{"formula": "MgCd₂PClI₂", "sg": "Pm", "xc": "EV93", "mean electronic relative permittivity": 4.356, "long-wavelength refractive index (mean over directions)": 2.087}